crystal & case & method & remark & effective coordination of Tm atoms & mean bond distance of Tm to its bonded neighbours [Å] & effective coordination of Zr atoms & mean bond distance of Zr to its bonded neighbours [Å] & effective coordination of O atoms & mean bond distance of O to its bonded neighbours [Å] \\
\hline
tetragonal (P42/nmc) ZrO2:Tm with Tm at a cation-site fraction of 18.8% and compensating V_O at an O-site fraction of 4.69% & stress-free, Zr26Tm6O61 SQS supercell, one configuration & r²SCAN+rVV10 & nearer to cubic than to tetragonal & 7.7 & 2.306 & 6.8 & 2.156 & 3.6 & 2.179 \\